Computed values

With PBEsol, we obtain for Mn4S3Se [No. 8] (in the unit cell of Cd4S3Se) (remark: without LO-TO splitting) a highest zone-center phonon of 234 cm-1.

With LDA, we obtain for RbBTiO4 [No. 216] a calculated smallest direct gap of 4.190 eV.